## Si(111), with one H on each top Si atom, Ta atom (bonded to 5 F and H) of intact adsorbed TaF5, coverage 0.87 per nm²
PBEsol ΔSCF on r²SCAN+rVV10 geometries results
remark: its lab check passed, but had no case like this; its calibration, in a metal, may not carry over; less sure, as electrons probably drifted into a level that the hole pulls down; less sure for a transition metal in a compound
BE(Ta 4f7/2) relative to E_vac of the surface prior to adsorption (single-line experimental calibration): 32.64 eV

## distorted, bare (100) slab of cubic TaN, surface Ta atom (bonded to 5 N, and to 2 C of the adsorbate; 0.6 Å below the adsorbate-free surface's top heavy atom) beside intact adsorbed MgCp2, coverage 0.65 per nm²
r²SCAN ΔSCF on r²SCAN+rVV10 geometries results
remark: its lab check passed, but had no case like this; the thin slab distorts; the surface is metastable, as it has a lower form; partly dissociated, with a bond stretched by over 18%; the slab is probably too thin, so it may be 0.4 eV off; its calibration, in a metal, may not carry over
Ta 4f7/2 core-level binding energy (CLBE, Fermi-level reference, aligned to one measured peak): 23.94 eV

## a-InGaZnO₄ functionalized with OH at 6.9 groups/nm², Ta atom (in C8H20N2OTa; bonded to 2 N and O, and to 3 O of the surface) of the adsorbed product of the step O-Ta(NtBu)(NEt2)2* + H2O → O-Ta(NtBu)(NEt2)(OH)* + HNEt2 (earlier: Ta(NtBu)(NEt2)3 binds at O-H and loses NEt2 as HNEt2), coverage 0.86 per nm²
HSE06 ΔSCF on r²SCAN+rVV10 geometries results
remark: its lab check passed, but had no case like this; one small patch, and a learned potential made the glass; the surface is metastable, as it has a lower form; its calibration, in a metal, may not carry over; the product may have lower forms; less sure for a transition metal in a compound
BE(Ta 4f7/2) relative to E_vac of the surface prior to adsorption (single-line experimental calibration): 28.86 eV